First-principles data

Calculations on an N atom (in C9H24HfN3O3; bonded to 2 C and Hf, and to Hf of the surface; one of 2 alike) of the adsorbed product of the step O-Hf(NEtMe)3* + O3 → O-Hf(NEtMe)2(NMeCHMe-OOOH)* (earlier: Hf(NEtMe)4 binds at O-H and loses NEtMe as HNEtMe) on (-111)-oriented monoclinic HfO2 after surface hydroxylation (2.3 × 10¹⁴ terminal and 2.3 × 10¹⁴ bridging OH groups/cm²) (areal coverage of 0.76 per square nanometer) with PBEsol ΔSCF on r2SCAN+rVV10 geometries (remark: its lab check passed, but had no case like this; the product may have lower forms) yield a N 1s core ionization energy (relative to the vacuum level of the surface with no adsorbate, calibrated using one experimental peak) of 403.36 eV. Calculations on the O atom (of those within 4 Å) whose 1s level changes most at an O vacancy holding one H (charge -1; with two electrons trapped on metals) in amorphous multicomponent oxide with In, Ga and Zn cations in a mole ratio of 3:2:1 with HSE06 on r2SCAN geometries (remark: such values missed their lab check; a learned potential made the glass; most sites may ionize in a larger cell; some sites include a lasting rearrangement of the glass; most sites are probably less stable than at charge +1) yield a site-averaged magnitude of C_Q for ¹⁷O (6 sites) of 3.75 MHz, an unsigned ¹⁷O QCC (C_Q), min. over 6 sites of 2.84 MHz, a maximum magnitude of the ¹⁷O quadrupolar coupling constant C_Q over 6 sites of 5.21 MHz and a 1σ spread in the magnitude of C_Q(¹⁷O) across 6 sites of 1.04 MHz. Calculations on the surface reaction CH3C(C)C(CH3)O(ads) + O(ads) → CH3C(C)C(CH2)O(ads) + OH(ads) on Ru(0001) with harmonic transition-state theory on r2SCAN+rVV10//rev-vdW-DF2 (remark: the same calculation in rev-vdW-DF2 missed its lab check on barriers; the barrier may be too low, as DFT didn't follow the whole path) yield a lg(kf/s⁻¹) at 200 °C, site-normalised, unit coverages of -0.9, a lg(kf/s⁻¹) at 300 °C, site-normalised, unit coverages of 1.4, a lg(kf/s⁻¹) at 400 °C, site-normalised, unit coverages of 2.9 and a log10 of the reverse reaction rate per site in s⁻¹ at unit coverages and 300 °C of 5.5. With HSE06 (relaxed in HSE06), we obtain for one F atom replacing one O atom in a-InGaZnO4 (fourfold O site in the pristine host, with Ga at 1.92 Å and Zn at 1.94, 1.99 and 2.06 Å) (remark: a learned potential made the glass; not checked against measurements; one site in one model) an O vacancy filling energy relative to ½F2 (q = 0 empty, q = +1 filled, EF at the CBM, negative if exothermic) of -4.26 eV and an O vacancy filling energy relative to ½F2 (q = +2 empty, q = +1 filled, EF at the CBM, negative if exothermic) of -4.82 eV. With HSE06-D3(BJ)//r2SCAN+rVV10, we obtain for the reaction O-H* + MoO2Cl2 → O-MoO2Cl* + HCl at a full inhibitor layer of pivalic acid (bound by tBuCOOH + OH* → C5H9O2* + H2O; 3.6 per nm²) on amorphous Al2O3 surface with an OH density of 7.2 nm⁻² (1.11 nm² of surface per supercell) (remark: not checked against measurements; a higher saddle may lie on the way; from a constrained structure, not a true saddle; one patch of a glass that a learned potential made; the slab has a lower form; the true top may be higher) a transition-state energy relative to the separated reactants of 2.40 eV and an activation barrier from the adsorbed state of 2.79 eV. Calculations on the C-S pair (C_i–S_Si) in Si-I (N↑ − N↓ equivalent to 1 μB at q = +1 and 0 μB at q = 0) with DFT-HSE06 (remark: the same atoms are lower as another defect; such values missed their lab check) yield a reorganisation energy λ for q = +1, starting at the q = 0 equilibrium geometry of 0.11 eV, a dimensionless Huang–Rhys coupling constant S for the defect relaxing in charge state +1 from its charge 0 geometry of 3.5, a 1D effective phonon energy ħΩ, charge +1, +1/0 CCD of 31 meV, a reorganisation energy λ for q = 0, starting at the q = +1 equilibrium geometry of 0.11 eV, a dimensionless Huang–Rhys coupling constant S for the defect relaxing in charge state 0 from its charge +1 geometry of 3.5 and a 1D effective phonon energy ħΩ, charge 0, +1/0 CCD of 33 meV. Calculations on H2 adsorbed on a full inhibitor layer of CF3COOH (bound by CF3COOH + OH* → C2O2F3* + H2O; 0.7 per nm²) on methylated a-SiO2 (SiOCH model) with 2.8 Si-CH3 and 1.4 OH per nm² (1.45 nm² of surface per supercell) with r2SCAN+rVV10 (remark: one patch of a glass that a learned potential made; the slab may have a lower form) yield a shortest distance from the molecule's H to the surface's O of 2.89 angstrom and a net charge of the adsorbed molecule by Bader charge analysis of 0.00 e. Calculations on Cl atom transfer from adsorbed Si2Cl6 to the Si-terminated TaSi2(10-12) surface, leaving SiCl2SiCl3* with harmonic transition-state theory on rev-vdW-DF2 (remark: this method missed its lab check on barriers) yield a log10 k_fwd (s⁻¹) at 200 °C of 8.9, a log10 k_fwd (s⁻¹) at 300 °C of 9.5, a log10 k_fwd (s⁻¹) at 400 °C of 9.9, a log10 of the reverse reaction rate per site in s⁻¹ at unit coverages and 300 °C of -1.4 and a reactive sticking coefficient at 300 °C (log10) of -3.4. With ωB97M-V//PBE0-D3(BJ), we obtain for gaseous RuO2 a ground-state multiplicity of 1. Calculations on Sb-doped SiGe (F-43m, 3.7×10²⁰ cm⁻³, 1.56% of Ge sites substituted) (ordered alloy phase, periodic dopants in the neutral charge state, lattice vectors of the r2SCAN-relaxed undoped host) with DFT-r2SCAN (remark: not checked against measurements) yield a SOC-induced change in EF − E_CBM (undoped host, rigid-band approximation, same electron concentration) of 0.000 eV. Calculations on the elementary step C2H6_ad → 2 CH3_ad on Al-terminated RuAl(100) with optB88-vdW//rev-vdW-DF2 (remark: not checked against measurements) yield a ΔE of reaction with adsorbates at infinite separation of -0.40 eV. With PBE0-D3(BJ)//ωB97X-D3(BJ), we obtain for the gas-phase dissociative ionization e⁻ + LuI2 → LuI⁺ + I + 2 e⁻ (remark: not checked against measurements) a thermochemical threshold Eth(0 K) of 10.04 eV. With binary-encounter-Bethe (BEB) theory on Hartree-Fock orbitals with an ωB97M-V threshold, we obtain for gaseous PH2(SMe) (name: (methanethiolato)phosphine) (remark: not checked against measurements) a peak electron-impact TICS of 11.0 Å² and an electron kinetic energy at the ionisation cross-section peak (E_peak) of 64 eV. Calculations on an O atom (bonded to 2 In and 1 Ga; 2.76 Å from the defect) at an O vacancy holding two H (charge +2; as one H on metal and a hydroxyl; the missing O was bonded to 1 In and 2 Ga; nearest metals Ga at 1.7 Å, Ga at 2.2 Å, In at 2.4 Å, In at 3.2 Å and Ga at 3.4 Å) in amorphous indium-gallium oxide (3:1 In:Ga) with DFT-r2SCAN (remark: not checked against measurements; a learned potential made the glass; includes a lasting rearrangement of the glass; without the cell's charged background, about 0.2 eV higher per unit of positive charge; with the core hole its sign may differ) yield an O 1s XPS binding energy shift (initial-state approximation) referenced to the mean of all O sites in the defect-free film of 0.15 eV and an initial-state chemical shift of the O 1s XPS binding energy from the same atom's defect-free value of 0.08 eV. Calculations on the H-transfer step N2H4(ad) + hfac(ad) → NH2NH(ad) + hfacH(ad) on the (111) facet of Rh (Hhfac: hexafluoroacetylacetone (enol), hfac: hexafluoroacetylacetonate) with r2SCAN+rVV10//rev-vdW-DF2 (remark: the same calculation in rev-vdW-DF2 missed its lab check; the saddle has no imaginary mode on a rigid slab; a lower minimum lies just before the saddle; the slab's lower magnetic state isn't used; the top lies below the separated reactants or products) yield an activation energy Ea (reference: reactants adsorbed separately) of -0.11 eV. Calculations on gaseous BS⁻ (singlet, anion of: boron monosulfide) with ωB97X-D3(BJ) yield a zero-point energy EZP of 0.064 eV and a harmonic frequency of 1034 cm-1.